Simulation summary

crystal  symmetry  case  functional  remark  result
diamond (carbon)  -  point defect In_C, total magnetic moment 1 μB for q = 0 and 0 μB for q = -1  DFT (r2SCAN)  -  offset ΔQ of the potential energy curve minima for charge states 0 and -1 0.48 amu^½ Å; largest atomic displacement between the 0 and -1 charge states 0.03 angstrom
SiC  F-43m  under a constant hydrostatic pressure of 4 GPa, in tension along [100], other stresses relaxed, stress and strain counted from the hydrostatic state  DFT (r2SCAN)  -  shortest Si–C bond length at peak stress among bonds present in the unstrained crystal 2.09 angstrom; maximum Si–C bond length at peak stress (bonds as defined in the unstrained crystal) 2.09 angstrom
YAG (Y3Al5O12)  Ia-3d  Rh on Y's site  hybrid DFT (HSE06)  -  dNN(Rh–O) at q = -1 2.33 angstrom; Rh off-site displacement, q = -1 0.09 angstrom; dNN(Rh–O) at q = -2 2.05 angstrom; Rh off-site displacement, q = -2 1.05 angstrom
S-doped cubic BN (F-43m) with 3.12% of the N sites substituted (2.7×10²¹ cm⁻³)  -  periodic dopants in charge state q = 0, undoped lattice parameters from r2SCAN, w/o SOC  HSE06 on r2SCAN geometries  not checked against measurements  ratio of doped to pristine band group velocity at the Fermi level, with supercell folding corrected for 0.99; spectral weight retained by the unfolded band at EF 96 %; S band character at EF 7.7 %; band weight on replaced host atom (undoped, at FS) 1.3 %
amorphous-phase ZrSiO4  -  one Ne atom, at one cell's bottleneck, in a ring of 3 Zr, 2 Si and 5 O atoms, centred 1.99 Å from the nearest atom of the undisturbed glass, closest contact Ne to O 2.25 Å  rev-vdW-DF2 on r2SCAN+rVV10 geometries  not checked against measurements; a learned potential made the glass  permeation barrier (highest point on the lowest-barrier path through the glass, relative to the free gas) 1.86 eV; migration energy Em (deepest site to the peak of the lowest-barrier path across the glass) 1.75 eV
(0001) surface of β-Si3N4 bearing 6.0 NH2 and 6.0 NH per square nanometer  -  band of the less bonded N-H stretch of hydrogen-bonded NH2 bonded to Hf and Si (one mode per cell) at the reacting site after the step N-HfCl3* + NH3 → N-HfCl2(NH2)* + HCl (earlier: HfCl4 binds at N-H and loses Cl as HCl), 1.5 nm² supercell  DFT-PBEsol  not checked against measurements; the product may have lower forms; rough, from few k-points  in-plane IR intensity per cell (x + y) 220 km/mol
O vacancy near the HfO2-on-Si(001) interface after H addition to the defect  -  d = 6.5 Å from interface 1 (upper Si(001)/a-HfO2 interface) into amorphous HfO2  TASK  one site in one model; shallow levels aren't counted  charge state stable for all Fermi levels in the Si band gap 1 e
Langmuir–Hinshelwood step Si2H6* + Br* → SiH3SiH2* + HBr* on Br-precovered (7.4 Br per nm²), Si-terminated Mo3Si(110)  -  1.35 nm² surface supercell  rev-vdW-DF2  the layer rearranges into a higher form than its reference, and a lower one may exist; the barrier may be too low, as DFT didn't follow the whole path  Si-H separation at the saddle point for the dissociating bond 1.87 angstrom; forming H-Br bond distance at the TS 1.66 angstrom; rigid-slab imaginary frequency at the first-order saddle point, given as a positive number 252 cm⁻¹; q_Bader(ads) at the TS -0.06 e; zero-point vibrational energy correction to the forward reaction barrier -0.09 eV
antipolar orthorhombic (Pbca) Hf0.5Zr0.5O2 with La on 12.5% of the cation sites and compensating vacancies on 3.12% of the O sites  -  clamped to the polar phase's (111) plane at 0% biaxial strain, in its own lowest orientation, one quasi-random Hf14Zr14La4O62 cell  r2SCAN+rVV10  not checked against measurements  smallest pseudocubic lattice constant 5.080 angstrom; middle pseudocubic lattice parameter 5.170 angstrom; maximum pseudocubic lattice parameter 5.289 angstrom
intermediate of the gas-phase ligand exchange Ru(acac)2(CO)2 + AlH3 → RuH(acac)(CO)2 + AlH2(acac)  -  singlet, with both the old and the new bonds; acac: acetylacetonate  PW6B95-D3(BJ)//ωB97X-D3(BJ)  not checked against measurements  enthalpy relative to the separated reactants at 298 K -169.1 kJ mol⁻¹
cyclo-C(O)CCHCHCCCH2CH2 adsorption structure on Ir(100)  -  -  RPBE//rev-vdW-DF2  the same calculation in rev-vdW-DF2 missed its lab check  ΔEf (vs. H2O(g), CH4(g), H2(g)) 10.41 eV
thallium-doped Si3Ge (P-4m2) containing 3.8×10²⁰ cm⁻³ of substitutional Tl_Ge (3.12% of that sublattice)  -  periodically doped ordered alloy, neutral impurities, r2SCAN cell parameters from before doping, excluding SOC  TASK on r2SCAN geometries  not checked against measurements  VBM energy of the doped crystal relative to the pristine VBM, after alignment at the host cores 0.169 eV; remaining spectral weight at the top of the valence band 80 %; fraction of the valence band edge state on thallium 7.7 %; CBM energy of the doped crystal relative to the pristine CBM, after alignment at the host cores 0.015 eV; conduction-band-edge spectral weight after doping 99 %; Tl contribution to the conduction band minimum 1.4 %
Si(001) surface covered with Si4O5N2  -  Si dangling bond (backed by three Si, a model of the Pb1 centre) with Al in place of the Si near the interface, distance from interface 2 into the Si: 1.1 Å  hybrid DFT (HSE06)  one site in one model; this method missed its lab check  isotropic Al-27 hyperfine coupling constant of the atom with the largest spin density, charge state +1 748.8 MHz
self-trapped holes (a peroxide at charge +2) in amorphous Ga-Zn oxide (Ga:Zn = 5:1)  -  -  hybrid DFT (HSE06)  a learned potential made the glass; not checked against measurements, and a related check on crystals missed  site-to-site standard deviation of the +2/0 thermodynamic transition level (sites at the valence band edge) 0.12 eV; standard deviation over sites at the valence band maximum of the transition level ε(+2/0) relative to the VBM 0.14 eV
Mo-doped MgZnO2 (Pmc2₁) with 3.12% of the Zn sites replaced by Mo (6.6×10²⁰ cm⁻³)  -  ordered alloy, periodic array of neutral dopants, at the undoped r2SCAN lattice, site symmetry 1, no spin-orbit coupling  DFT (r2SCAN)  the same calculation in HSE06 missed its lab check; another form is close in energy, and other methods may prefer it  Fermi energy measured from the top of the valence band 3.386 eV; upward shift of the absorption onset energy 0.734 eV; optical effective mass of the conduction electrons 0.467 mₑ; unscreened plasma frequency 1.40 eV
the transition state of the gas-phase protolysis Nb(N(CH3)2)5 + CH3OH → Nb(N(CH3)2)4(CH3O) + HN(CH3)2  -  singlet path  ωB97X-D3(BJ)  -  absolute value of the imaginary frequency 653 cm⁻¹; sum of Hirshfeld atomic charges Σq over the fragment from reactant 1 0.03 e
amorphous Ni60Al15C25  -  melt-quenched, begun with parallel moments, atoms at rest, two spin channels in parallel  PBEsol + Kubo-Greenwood  this method missed its lab check on glasses; some light atoms bonded to each other; a learned potential made the glass  zero-temperature resistivity 188 μΩ·cm
a-GaZnO (Ga:Zn = 1:5)  -  O atom (bonded to 4 Zn; 3.74 Å from the defect) at an O vacancy (charge +2; the missing O was bonded to 1 Ga and 2 Zn; nearest metals Ga at 2.4 Å, Zn at 2.7 Å, Zn at 2.7 Å, Zn at 2.7 Å and Zn at 2.8 Å)  DFT (r2SCAN)  not checked against measurements; a learned potential made the glass; without the cell's charged background, about 0.2 eV higher per unit of positive charge; with the core hole its sign may differ  initial-state O 1s core-level binding energy shift relative to the O average in the defect-free film -0.17 eV; change in the atom's initial-state O 1s binding energy on introducing the defect 0.12 eV
a-InZnO (In:Zn = 2:1)  -  Zn atom (bonded to 4 O; 2.73 Å from the defect) at an O vacancy (charge +2; the missing O was bonded to 2 In and 1 Zn; nearest metals Zn at 1.5 Å, In at 2.1 Å, Zn at 2.7 Å, In at 2.9 Å and Zn at 3.1 Å)  LAK on r2SCAN geometries  such values missed their lab check; a learned potential made the glass  nuclear quadrupole coupling constant C_Q of ⁶⁷Zn -14.3 MHz
gaseous RhCp(C4H6)  -  name: (butadiene)(cyclopentadienyl)rhodium  binary-encounter-Bethe (BEB) theory on G0W0 levels//ωB97X-D3(BJ)  not checked against measurements  maximum total electron-impact ionization cross section 30.6 Å²; electron kinetic energy at the ionisation cross-section peak (E_peak) 71 eV
monoclinic zirconia  -  Sc_Zr–Ga_Zr, charge -1, spin 1/2, about C1 symmetry, nucleus: Zr with 7 O at 2.05 to 2.28 Å, 2.28 Å from the atom with the most spin  DD-PBE0 on HSE06 geometries  this charge is never the stable one  CQ(⁹¹Zr) -38.0 MHz; local spin population from Voronoi analysis -0.012 electrons
ligand-exchange pathway from InCl3 + SiH2I2 to InCl2I + SiH2ClI in the gas phase  -  -  ωB97M-V//ωB97X-D3(BJ)  -  quantum tunnelling correction factor at 100 °C from the Eckart model for the highest transition state 1; quantum tunnelling correction factor at 200 °C from the Eckart model for the highest transition state 1; quantum tunnelling correction factor at 300 °C from the Eckart model for the highest transition state 1; quantum tunnelling correction factor at 400 °C from the Eckart model for the highest transition state 1
ferroelectric Pca2_1 Hf0.5Zr0.5O2(001) film sandwiched between Ti-terminated TiN(111) electrodes under short-circuit conditions  -  8 cation planes thick, ordered alloy, rock-salt TiN strained to fit the film, abrupt single-domain model, polarization counted from cubic fluorite, with Sc in place of all the outermost cations and 1/2 O removed for each outermost cation at its top interface, polarized toward the top interface, at the interface that the polarization points toward  r2SCAN+rVV10  not checked against measurements; the film became distorted at an interface; the film reconstructed here  vertical distance between the outermost film cations and the electrode's surface plane 2.70 angstrom; first-layer buckling of the electrode 0.08 angstrom; areal charge density σ of the nearer electrode half from Bader analysis 1.14 e/nm²; average Bader charge per O atom in the film's outermost O layer -1.45 e; height of the film's outermost O atom relative to its last cation plane 1.60 angstrom
HZO (HfZrO4)  Pc, no. 7  Y_Zr–Al_Zr, polar orthorhombic phase, Hf and Zr in alternate (001) planes, charge -1, spin 1/2, about C1 symmetry, nucleus: Al with 6 O at 1.91 to 2.01 Å, part of the defect, 1.91 Å from the atom with the most spin  DD-PBE0 on HSE06 geometries  this charge is never the stable one; the isotropic part lacks core polarization  isotropic ²⁷Al HFCC -28.4 MHz; ²⁷Al anisotropic hyperfine constant b (A∥ = a + 2b) 0.95 MHz